Sr₄La₅In₅Ta₂O₂₄ in P1̄ was studied in DFT-r2SCAN, where its E_form equals -3.0 eV per atom. Within DFT-r2SCAN, bixbyite-type Zr₂ON₂ in Ibca is found to have an E_form of -2.4 eV per atom. CeThO4 in P-3m1 was studied in r2SCAN+rVV10, where its E_form equals -3.9 eV per atom. Within r2SCAN+rVV10, B₂ONH in C2/m is found to have an E_form of -1.4 eV per atom. HgGeF6 in R-3 was studied in DFT-r2SCAN, where its E_form equals -2.3 eV per atom. Within DFT-r2SCAN, CoCuZnGa in F4̄3m is found to have an E_form of -0.1 eV per atom. CuHgTeI in Pmma was studied in HSE06+D3, where its E_form equals -0.2 eV per atom. K₂In₂GeSe₆ in Cc was studied in r2SCAN+rVV10, where its E_form equals -0.9 eV per atom.